According to r2SCAN+rVV10, Sc2Se3 in Fddd has a cell volume per atom of 23.9 A^3/atom.
At the Boltzmann equation in PBEsol level, wurtzite-derived Mg2SbN3 in Cmc21 (temperature: 300) shows a PBEsol-BTE ⟨κ_lat⟩ at room temperature of 37.21 W m⁻¹ K⁻¹, a lowest directional κL at room temperature from the PBEsol phonon Boltzmann transport equation of 33.73 W m⁻¹ K⁻¹, a κL,max/κL,min at room temperature from the PBEsol phonon BTE of 1.29, an average fractional linewidth Γ/ω at room temperature from the phonon BTE with PBEsol force constants of 0.53 % and a ratio of off-diagonal to total phonon thermal conductivity at room temperature in a PBEsol BTE calculation of 0.41 %.
At the r2SCAN+rVV10 level, In1 Pr1 Ra2 Te5 in Cmc21 shows a cell volume per atom of 38.8 A^3/atom.
At the r²SCAN level, Fe3 Ni1 in Cmmm shows a G of 52 GPa and a Young modulus of 144 GPa.
According to r2SCANh, CdCN2 in R-3m has a magnetic moment per atom of 0.00 μB/atom.
At the HSEsol level, Ba4 In2 S5 Te2 in P4/mbm shows a heat of formation of -1.71 eV per atom.
According to r²SCAN, Ge2 Ni3 Zr1 in C2/m has a D_calc of 8.25 g cm⁻³, an energy relative to competing phases of 16 meV atom⁻¹, an energy of cohesion of 5.11 eV per atom and a N(EF) of 0.51 per eV per atom.
At the HSE06 with spin-orbit coupling where it matters, over all directions level, Ag2 B1 Ga1 Se4 in I-4 shows an electron band mass of 0.15 mₑ.
According to r2SCAN+rVV10, Ga4 Sb2 Sn1 Te1 in I-4 (temperature: 300) has a largest principal value of the r2SCAN BTE lattice thermal conductivity tensor at room temperature of 13.33 W m⁻¹ K⁻¹, an isotropic average of the lattice thermal conductivity tensor at room temperature without isotopic disorder (phonon Boltzmann equation, r2SCAN meta-GGA) of 13.22 W m⁻¹ K⁻¹, a four-phonon (4ph) share of scattering among the phonons responsible for heat transport at room temperature from the Peierls–Boltzmann equation in r2SCAN of 11.7 %, a κ-weighted median phonon MFP (r2SCAN, BTE, 300 K) of 158.8 nm, a r2SCAN-BTE κl ∥ a at room temperature of 13.33 W m⁻¹ K⁻¹ and a lattice thermal conductivity along the b axis at room temperature (BTE, r2SCAN) of 13.33 W m⁻¹ K⁻¹.
At the Meep, on r2SCAN with the gap of HSE06 level, Hf2 O6 Ti1 in P42/mnm shows a wire grid polarizer contrast ratio at 193 nm of 21.4 dB and a transmittance of the wire-grid polariser at a wavelength of 193 nm of 36 %.
At the r2SCAN+rVV10 level, Cu2 La3 Sn2 in Immm shows a heat of formation of -0.60 eV per atom.
According to GGA-PBEsol, Mo4 Sc3 in I4/mmm has a G of 61 GPa and a Young modulus of 156 GPa.